Computed values

a-SiO₂ (4.1 OH/nm²), C atom (in C7H11HfN; bonded to H, 2 C and Hf; one of 5 alike) of the adsorbed product of the step O-H* + O-Hf(C5H5)(NMe2)2* → (O)2Hf(C5H5)(NMe2)* + HNMe2 (earlier: HfCp(NMe2)3 binds at O-H and loses NMe2 as HNMe2), coverage = 0.69/nm2
functional: r2SCAN ΔSCF on r2SCAN+rVV10 geometries
remark: its lab check passed, but had no case like this; one small patch, and a learned potential made the glass; the surface is metastable, as it has a lower form; the product may have lower forms
C 1s XPS binding energy referred to the vacuum level of the surface before adsorption and calibrated to a single measured peak: 290.71 eV

O-precovered Ru(0001) (0.25 ML, hcp sites, 2×2), C atom (in CH3Ga; bonded to 3 H and Ga) of reacted GaMe3 (split into CH3Ga (on Ru) and 2 × CH3 (on Ru)), coverage = 0.99/nm2
functional: r2SCAN ΔSCF on r2SCAN+rVV10 geometries
remark: its lab check passed, but had no case like this; other products may be lower
carbon 1s electron binding energy below the Fermi level after calibration against a single experimental peak: 283.66 eV